crystal, symmetry, theory, remark, result
Lu2SnC, P63/mmc, DFT (r2SCAN), -, magnetization M 0.00 μB/atom
KNaLi2(SO4)2, P-3m1, r²SCAN+rVV10, without LO-TO splitting, highest optical phonon frequency at Γ 1163 cm⁻¹